Q: What does r2SCAN+rVV10 with HSE06 band edges give for Li on Zn's site in Zn2Sn2As3P [C2]?
A: The acceptor ionization energy (-/0) is 0.02 eV and the charge-state transition level (-/0) under the CBM is 0.95 eV.

Task: estimate the DFT-HSE06 result for Cl substituting for O paired with a F interstitial defect (Cl_O–F_i) in monoclinic zirconium(IV) oxide [P2_1/c].
Answer: metastable charge-state transition level (+/2+) referenced to the VBM 1.85 eV, metastable charge-state transition level (+/2+) under the CBM 3.36 eV, metastable charge-state transition level (0/+) referenced to the VBM 1.08 eV and metastable donor ionization energy (0/+) 4.13 eV